First-principles data

MACE-MPA-0 (machine-learned potential) run on Sn5Si6Ge [P1] finished: highest zone-centre vibration of the computed cell = 367.0 cm⁻¹
PET-OMAD-S (machine-learned potential) run on Mg2Zn2Sn3HgTe8 [C2, no. 5] finished: highest zone-centre vibration of the computed cell = 234.6 cm⁻¹
PET-MAD-S 1.6 (machine-learned potential) run on K3RbNa2Ir2Br12 [Cm, no. 8] finished: highest zone-centre vibration of the computed cell = 226.3 cm⁻¹, energy of mixing from Rb2NaIrBr6 and K2NaIrBr6 in the P-3m1 structure = 0.031 meV/atom
PET-OMat-S (machine-learned potential) run on IrRuPtNiSi4 [Ima2, no. 46] finished: highest zone-centre vibration of the computed cell = 430.6 cm⁻¹, energy of mixing from Ir2PtNiSi4 and Ru2PtNiSi4 in the Amm2 structure = -6.748 meV/atom